compound & space group & case & theory & remark & result \\
\hline
orthorhombic ordered Mg$_{0.8}$Zn$_{0.2}$O & Immm & - & WC & without LO-TO splitting & top zone-centre optical mode 606 cm^-1 \\
rhombohedral Be$_{3}$HgS$_{3}$Se & R3m & - & r2SCAN & - & conduction-band effective mass 0.27 m_e \\
tetragonal AuCl$_{2}$Rb$_{3}$ & I4/mmm & - & PBEsol & - & volume 36.8 A^3/atom \\
LaRh2Si2N & I4/mmm & - & MS0 & - & volume 15.7 A^3/atom \\
chalcopyrite BCuS$_{2}$ & - & - & PBEsol & - & wavenumber of the lowest-lying optical phonon at the Brillouin zone centre (negative if imaginary) 100.0 cm^-1; mean κ$_{lat}$ (T = 300 K) 12.19 W/m-K; in-plane (⊥ c) lattice thermal conductivity at 300 K 11.61 W/m-K; κ$_{L}$ along the c axis at 300 K 13.35 W/m-K; orientation-averaged phonon thermal conductivity at 300 K for isotopically pure material 12.36 W/m-K \\
rhombohedral Al$_{4}$As$_{2}$InN$_{3}$ & R3m & constrained to the InGa$_{4}$N$_{3}$As$_{2}$ lattice & HSE12 & - & theoretical VBM–CBM gap 0.00 eV \\
In3AlAs3Sb & Pmm2 & - & PBEsol & - & wavenumber of the lowest-lying optical phonon at the Brillouin zone centre (negative if imaginary) 38.79 cm^-1 \\
orthorhombic AgPtRuTi & Pmmm & - & BEEF-vdW & - & ΔH$_{f}$ -0.25 eV per atom \\
tetragonal GaNi$_{2}$Pd & P4/mmm & -0.8% (110) biaxial strain & HSE06 & doubtful: it relaxed to a cell whose proportions differ from the given one's by over 8%; without LO-TO splitting & top zone-centre optical mode 250 cm^-1 \\
alpha-magnesium & - & - & r2SCAN & - & N(E) within ~0.2 eV of E$_{F}$ 0.361 states/eV per atom; mean Fermi velocity ⟨v$_{F}$⟩ 9.310 10⁵ m/s; isotropically averaged Drude plasma energy 7.350 eV; in-plane Drude plasma frequency 7.195 eV; ω$_{p}$ ∥ c 7.652 eV; orientationally averaged ρλ figure of merit 10.39 10⁻¹⁶ Ω m² \\
rhombohedral Ir$_{3}$Se$_{8}$ & R-3 & - & r²SCAN+rVV10 & - & N(E) within ~0.4 eV of E$_{F}$ 0.347 states/eV per atom \\
rhombohedral Na$_{2}$O$_{6}$TeTi & R-3 & - & CAM-B3LYP+SOC & - & theoretical VBM–CBM gap 6.93 eV \\